SCAN run on L12 PdAu₃ (Pm3̄m) finished: calculated band gap = 0.0 eV
DFT-PBE run on Cd1 Hg1 Se2 (P4̄m2), +1% biaxial strain in the (001) plane, other dimensions held finished: calculated band gap = 0.0 eV
DFT (LDA) run on NiPS3 (C2/m), -1% biaxial strain in the (001) plane finished: calculated band gap = 0.2 eV [expt.: unstrained NiPS3 (monoclinic, C2/m): band gap = 1.6 eV (approximate)]
HSE06@PBE run on Na3 S3 Sb1 Se1 (R3m), -2.25% biaxial strain in the (0001) plane, other dimensions held finished: calculated band gap = 2.8 eV